SiO2/Si3N4, N atom (bonded to 1 P at 1.66 Å and 2 Si at 1.78 to 1.82 Å; bonded to the added P; 1.9 Å into the amorphous Si3N4 from the interface) at a Si dangling bond (backed by three N) with P in place of the Si (charge +1; spin moment 1 μB; 2.0 Å into the amorphous Si3N4 from the interface) in a stack by HSE06 (remark: one small model of the interface) -> q_IAO(N) in the ground state -1.03 e
orthorhombic RhSi (#62), substitutional Au impurity at the Rh site (Au(Rh)), Δμi ≤ 0 and vacancy E_f ≥ 0 as the only bounds on the rich limits, no limits from other compounds by RPBE on r2SCAN geometries (remark: not checked against measurements) -> Au impurity formation energy in the Rh-rich limit, referenced to bulk Au 1.69 eV, Au impurity formation energy in the Si-rich limit, referenced to bulk Au 0.11 eV
all-amorphous HfO2-on-InGaZn4O7 stack, Hf atom (bonded to 5 O at 2.02 to 2.31 Å and 1 Ga at 3.13 Å; 2.0 Å from the defect's centre; 0.3 Å into the amorphous HfO2 from the interface) at an O vacancy (charge 0; 0.6 Å into the amorphous InGaZn4O7 from the interface) in a stack by HSE06 ΔSCF (remark: atoms' shifts narrowly missed their lab check; one small model of the interface; the frozen core made Hf's shifts 21% too large in test molecules) -> Hf 4f binding energy shift relative to the average inside the defect-free amorphous HfO2 -0.03 eV
α-cristobalite SiO2(101) with 4.9 single silanols per nm², intact adsorbed SiMe3(NH2), coverage 0.61 per nm² by r2SCAN on r2SCAN+rVV10 geometries -> vacuum level with the adsorbate relative to that of the adsorbate-free surface -0.40 eV
clean monoclinic HfO2(-111) slab, C atom (in C4H10Ga; bonded to 3 H and C; 2.3 Å above the adsorbate-free surface's top heavy atom) of the adsorbed product of the step GaEt3 → GaEt2* + Et*, 0.76 nm⁻² coverage by r2SCAN+rVV10 (remark: the product may have lower forms) -> distance from C to its nearest bonded H neighbour 1.09 Å, maximum bond distance r_max(C–H) 1.10 Å, length of the C–C bond 1.53 Å
baddeleyite (ZrO2), Cl-Hf pair (Cl(O)–Hf(Zr)), charge +1, on the O site with 3 Zr at 2.05 to 2.16 Å, atom: Cl with 1 Hf at 2.42 Å, 4 Zr at 2.43 to 3.30 Å and 9 O at 2.65 to 3.07 Å, part of the defect by PBEsol ΔSCF on r2SCAN geometries (remark: such values missed their lab check, which had only other elements) -> Cl 2p BE shift referenced to the chlorine-on-oxygen defect with charge +1 0.04 eV
β-ZrF4(100) with one added ZrF4 unit, ligand transfer F* + CCl4 → Cl* + CFCl3, which hands Cl to the added Zr atom (originally bonded to 6 F), lateral cell area of 1.54 nm² by rev-vdW-DF2//r2SCAN+rVV10 (remark: not checked against measurements) -> adsorption energy of the reactant in the initial state, negative when bound -0.29 eV, energy of the separated products relative to the separated reactants 0.31 eV, energy of the adsorbed product state with respect to the separated reactants 0.00 eV, E_des(product) 0.31 eV, reaction energy from the separated reactants to the separated products, in the surface's lowest form found 0.13 eV
acetic acid adsorbed on AlN(0001), with OH on three in four of the top Al atoms and H2O on the rest, not dissociated, surface concentration 1.00E14 cm-2 by r2SCAN+rVV10 (remark: not checked against measurements; the slab has an unscreened polarization field; the surface is metastable, as it has a lower form; at best metastable, as a reacted form is lower in r2SCAN+rVV10) -> energy of adsorption, negative when adsorption is favorable -0.93 eV